Simulation summary

ωB97M-V/SMD//B3LYP-D4 run on the aqueous cleavage of the Si-O bond of Si(C2H5)(CH3)2-OSiH3 (a cluster model of a silylated oxide or low-k film) by OH⁻, 3 further explicit waters, etchant at 1 mol/L, associative path (remark: this method missed its lab check) finished: Gibbs energy barrier at 25 °C (largest rise from the reactants or any minimum reached first) = 70.1 kJ/mol, log10 of the Eyring rate per bond in s⁻¹ (25 °C, 1 mol/L of etchant) = 0.5, log10 of the second-order Eyring rate constant per bond in L mol⁻¹ s⁻¹ (25 °C, dilute limit) = 0.5
CCSD(T)//ωB97X-D3(BJ) run on reaction GaF3(g) + SiHCl3(g) → Ga(SiCl3)F2(g) + HF(g) (remark: not checked against measurements; its basis overbinds saddles with such heavy atoms, so the barrier is probably too low) finished: activation enthalpy at 298 K (from separated reactants, singlet path) = 138.5 kJ/mol
r²SCAN molecular dynamics run on bare Ge(100), with buckled dimers (p(2×2)), recoil ejection of Ge from the surface, kick 50° from the outward normal at a random open azimuth to the Ge atom, which has 3 Ge-Ge bonds to the surface and is outermost, 1.28 nm² cell at 0 K, one trajectory after a recoil of 11.08 eV finished: rise of the Ge (at 158.71 fs) = 3.52 Å, rise of the Ge (at 201.64 fs) = 4.02 Å
r²SCAN run on chlorine-doped cubic ZnS (space group F-43m), 6.25% S-site substitution, 1.6×10²¹ cm⁻³, neutral dopants on a regular lattice, r2SCAN cell of the dopant-free crystal, SOC off (remark: not checked against measurements) finished: band velocity relative to the undoped band's (corrected for the array's band folding, at the Fermi surface) = 1.01, spectral weight kept by the unfolded band (at the Fermi surface) = 78 %, share of the band on Cl (at the Fermi surface) = 5.4 %, share of the band on the replaced atom before doping (at the Fermi surface) = 3.3 %
rev-vdW-DF2 run on α-cristobalite SiO2(101) surface with 4.9 single silanol groups per nm², band of the O-H stretch of OH bonded to Si (one mode per cell) at the reacting site before the step Zn-O-H* + HfCl4 → Zn-O-HfCl3* + HCl (earlier: ZnMe2 binds at O-H and loses Me as CH4, then H2O replaces the grafted group's Me with OH, releasing CH4), 1.6 nm² per periodic cell (remark: such values missed their lab check in r2SCAN+rVV10) finished: harmonic wavenumber = 3646 cm-1
r²SCAN run on amorphous oxide with a metal composition of In:Ga:Zn = 5:1:6, In atom (neighbours O at 2.06, 2.10, 2.16, 2.23 and 2.37 Å; nearest metal Zn at 3.14 Å; 4.61 Å from the defect) at an O vacancy (charge +1; the missing O was bonded to 2 In and 2 Zn; nearest metals Zn at 2.1 Å, In at 2.1 Å, Zn at 2.2 Å, In at 2.3 Å and Ga at 3.7 Å) (remark: not checked against measurements; a learned potential made the glass; the structure isn't a minimum in HSE06; it may ionize in a larger cell; this method's Ga and In couplings were 30 to 70% too small in two measured radicals; the isotropic part lacks core polarization; this form is never the stable one in HSE06) finished: isotropic ¹¹⁵In hyperfine coupling = 157 MHz, principal ¹¹⁵In hyperfine value (smallest in size) = 155 MHz, principal ¹¹⁵In hyperfine value (middle in size) = 155 MHz, principal ¹¹⁵In hyperfine value (largest in size) = 160 MHz
ωB97X-D3(BJ) run on vapor-phase ligand metathesis of TiBr4 with TiCl4 giving TiBr3Cl and TiBrCl3 finished: Ti-Cl distance (new bond in the first product) = 2.15 Å, Ti-Cl Mayer bond order (new bond in the first product) = 1.23, Hirshfeld charge on the Ti in the first product = 0.33 e, Ti-Br distance (new bond in the second product) = 2.30 Å, Ti-Br Mayer bond order (new bond in the second product) = 1.21, Hirshfeld charge on the Ti in the second product = 0.39 e
rev-vdW-DF2//r²SCAN+rVV10 run on α-PdCl2(110) surface, reaction Pd(Me2amd)2* → Pd vacancy + Pd(Me2amd)2(g) (Me2amd = N,N'-dimethylacetamidinate) at a top Pd atom (originally bonded to 4 Cl), 1.55 nm² slab cell (remark: not checked against measurements) finished: desorption energy of the etch product = 3.39 eV